First-principles data

tetragonal Y-Au-Al compound YAu2Al2 (I4/mmm)
functional: rVV10
density of states within about 0.2 eV of the Fermi level: 0.488 states/eV per atom

tetragonal La2Y2Ge2O(100) surface (I4/mmm), d_slab = 11.3 Å
functional: HSE06
density of states within about 0.2 eV of the Fermi level: 0.708 states/eV per atom

hexagonal Ca-La-Pt-In compound CaLaPt4In2(11-20) surface (P-6m2), d_slab = 4.6 Å
functional: HSE06
density of states within about 0.2 eV of the Fermi level: 0.482 states/eV per atom

rhombohedral Ti-Cu-Al compound Ti4CuAl3(11-20) surface (R3m), d_slab = 5.7 Å
functional: HSE03
remark: doubtful: the cells may differ in a second way, such as a distortion that only some of them made, so their differences needn't come from the stated change
density of states within about 0.2 eV of the Fermi level: 0.532 states/eV per atom

Zr2Ti2CN3 (R3m), (11-20) surface, 7.8 Å film
functional: WC
density of states within about 0.2 eV of the Fermi level: 0.392 states/eV per atom

Ag7Cu2 (C2/m), (100) surface, 8.6 Å film
functional: LDA
density of states within about 0.2 eV of the Fermi level: 0.278 states/eV per atom

trigonal lanthanum vanadium nitride (LaVN2) (P3_121), (10-10) surface, d_slab = 16.0 Å
functional: LDA
density of states within about 0.2 eV of the Fermi level: 0.579 states/eV per atom
spin polarisation near the Fermi level: -4.36 %
largest spin moment on one atom: 1.159 μB

hexagonal yttrium aluminum telluride (Y6AlTe2) (P-62m)
functional: HSE06
density of states within about 0.2 eV of the Fermi level: 1.025 states/eV per atom

monoclinic Ag-Zn-Al compound Ag3Zn3Al2(010) surface (C2/m), d_slab = 9.1 Å
functional: HSE06
density of states within about 0.2 eV of the Fermi level: 0.287 states/eV per atom

tetragonal magnesium germanide (Mg3Ge2) (P4_32_12), (100) surface, d_slab = 8.0 Å
functional: r2SCAN
density of states within about 0.2 eV of the Fermi level: 0.148 states/eV per atom

tetragonal Zr-Ti-Fe compound ZrTi2Fe3 (P4/mmm)
functional: BEEF-vdW
density of states within about 0.2 eV of the Fermi level: 0.427 states/eV per atom

monoclinic Mg-Ru-Ga compound MgRuGa2(010) surface (P2_1/c), d_slab = 11.1 Å
functional: PBEsol
density of states within about 0.2 eV of the Fermi level: 0.562 states/eV per atom

tetragonal Ti-In compound Ti2In3(110) surface (P4/m), d_slab = 9.5 Å
functional: HSEsol
density of states within about 0.2 eV of the Fermi level: 0.622 states/eV per atom

tetragonal Sc5Se4S(110) surface (I4/m), d_slab = 12.0 Å
functional: r2SCAN
density of states within about 0.2 eV of the Fermi level: 0.485 states/eV per atom

tetragonal hafnium cobalt silicide (HfCoSi) (I4/mmm)
functional: LDA
density of states within about 0.2 eV of the Fermi level: 0.650 states/eV per atom

tetragonal Mg-Pt compound MgPt8(110) surface (I4/mmm), d_slab = 5.9 Å
functional: rev-vdW-DF2
density of states within about 0.2 eV of the Fermi level: 1.359 states/eV per atom